DFT-PBEsol gives a neutral vacancy on the silicon sublattice (V_Si) (site 1 of 4) in CSi₇ (space group No. 115) (32-atom supercell) an electronic density of states near the Fermi level (within about 0.4 eV) of 0.180 states/eV per atom.